Computed values

1. monoclinic CuAs2O6 [C2/m, #12], start: HSE06: G₀W₀@HSE06 band gap by G0W0 from HSE06 5.05 eV, least direct gap within one spin by G0W0 from HSE06 5.14 eV, splitting of the conduction edge between the spins by G0W0 from HSE06 0.00 eV, splitting of the valence edge between the spins by G0W0 from HSE06 0.00 eV
2. MoMnRu6 [P-6m2]: DFT (r2SCAN) formation energy -0.02 eV/atom
3. monoclinic Si6B7P7H36 [C2, #5]: DFT (r2SCAN) volume 48.7 Å³/atom
4. tetragonal Cu2Mn [I4/mmm, #139], (112) surface plane: DFT (r2SCAN) work function 3.88 eV
5. Co2GeO5 [P21/c]: r2SCAN+U volume 8.8 Å³/atom
6. monoclinic GaInSrO4 [P2/c, #13]: DFT (r2SCAN) formation energy -2.25 eV/atom
7. Fe4OTe5 [Pmc21]: DFT (r2SCAN) calculated band gap 0.33 eV
8. tetragonal SnNi9 [P4/mmm, #123], (100) surface plane: DFT (r2SCAN) surface energy 2.22 J/m2
9. tetragonal WGa2N4 [P4122, #91]: DFT (r2SCAN) density 8.26 g/cm³, energy above competing phases 276 meV/atom, cohesive energy 4.99 eV/atom
10. orthorhombic MnHgGeO4 [Pnma, #62]: r2SCAN+U+rVV10 magnetic moment 0.00 μB/atom
11. tetragonal NiW [P4/mmm, #123]: DFT (r2SCAN) calculated band gap 0.00 eV
12. monoclinic monocalcium aluminate [P21/m, #11]: DFT (r2SCAN) magnetic moment 0.00 μB/atom
13. hexagonal CoFe7Hf4 [P-62m, #189]: DFT (r2SCAN) density 11.13 g/cm³, energy above competing phases 19 meV/atom, cohesive energy 5.49 eV/atom, states at Fermi level 0.59 per eV per atom
14. alpha-silicon nitride: DFT (r2SCAN) magnetic moment 0.00 μB/atom
15. tetragonal Ga2RhV [P4/mmm, #123]: DFT (r2SCAN) volume 14.1 Å³/atom
16. CrTh2N3 [Immm]: DFT (r2SCAN) shear modulus 115 GPa, Young's modulus 290 GPa
17. triclinic Sn3CrP4 [P1, #1]: r2SCAN+rVV10 magnetic moment 0.03 μB/atom
18. cubic RaRbAs [F-43m, #216]: DFT (r2SCAN) density 4.84 g/cm³, energy above competing phases 39 meV/atom, cohesive energy 2.53 eV/atom
19. orthorhombic Co3Fe [Immm, #71], (011) surface plane: DFT (r2SCAN) surface energy 2.77 J/m2
20. monoclinic Cu3LiO4 [C2/m, #12]: r2SCAN+U shear modulus 55 GPa, Young's modulus 142 GPa
21. triclinic Cu2Ge2MoTe5 [P-1, #2]: r2SCAN+rVV10 formation energy -0.12 eV/atom
22. tetragonal OsTh3H4O4 [P4/mmm, #123]: r2SCAN+rVV10 shear modulus 60 GPa, Young's modulus 163 GPa
23. hexagonal silver fluoride [P63/mmc, #194]: DFT (r2SCAN) calculated band gap 0.23 eV [measured: AgF (Fm-3m): band gap 2.8 eV]
24. CrV3O8 [P-1]: r2SCAN+U calculated least direct gap 0.87 eV